Simulation summary

Crystal; Symmetry; Case; Functional; Remark; EA [eV]
monoclinic ordered Ga0.25Al0.75P0.5Sb0.5 (010) surface; Cm; slab thickness = 6.2 Å; HISS; -; 4.84
trigonal ordered Cd0.75Zn0.25S0.5Te0.5 (11-20) surface; P3m1; slab thickness = 6.4 Å; PBEsol+D3(BJ); -; 3.91
Ca2MnBr6; -; 2D form; r2SCAN; -; 3.65
trigonal SrGa2Si2 (11-20) surface; P-3m1; slab thickness = 4.2 Å; LDA; -; 3.43
BaMg2FeH8; P-3m1; (10-10) surface, 11.7 Å film; LDA; -; 2.82
orthorhombic germanium(IV) oxide (010) surface; Pna21; slab thickness = 14.3 Å; BEEF-vdW; -; 5.88
monoclinic CdPSe2S; C2/m; 2D form, 1 monolayer; r2SCAN+D3(BJ)-ATM; -; 3.96
lutetium cobalt oxide perovskite (100) surface; -; slab thickness = 8.1 Å; r2SCAN; -; 4.75
monoclinic TaWReS6; Cm; 2D form, 3 ML; LDA; doubtful; 4.69
tetragonal lanthanum orthoantimonate (001) surface; I41/a; slab thickness = 8.7 Å; r2SCAN; -; 3.96
orthorhombic TlIn4I5 (100) surface; Immm; slab thickness = 7.2 Å; HSE03; -; 3.38
HfZrV2S8; C2/m; sheet, 1 layer; HSE06+D3(BJ); doubtful; 5.99
monoclinic ordered HfS1.2Se0.8; C2/m; 2D form, 2 ML; rVV10; -; 5.18
Ba2AuN; R-3m; (11-20) surface, 18.0 Å film; HSE06; -; 1.84
orthorhombic ordered Hg0.4Zn0.6S0.4Te0.6 (010) surface; Imm2; slab thickness = 6.4 Å; AM05; -; 3.97
BaScTe3; C2/m; (001) surface, 8.1 Å film; PBEsol; -; 4.30
Cs2MgBr4; I4/mmm; (100) surface, 13.4 Å film; SCAN+rVV10; -; 1.83
hexagonal MoSeTe; P63mc; 2D form, 2 ML; r2SCAN+D3(BJ); doubtful; 3.54
monoclinic MgTl2Cl4 (110) surface; C2/m; slab thickness = 10.8 Å; r2SCAN; -; 2.47
BaAl2S4; I422; (100) surface, 11.5 Å film; BEEF-vdW; -; 3.21
TiSi3C4; Cm; (010) surface, 6.3 Å film; HSE06; -; 3.34
Y2CS; P63/mmc; (11-20) surface, 9.2 Å film; r2SCAN+rVV10; -; 3.07
tetragonal NiTaO4 (110) surface; I41md; slab thickness = 9.3 Å; HSE06; -; 6.76
cubic Rb2NaNiF6 (110) surface; Fm-3m; slab thickness = 5.9 Å; r2SCAN; -; 5.13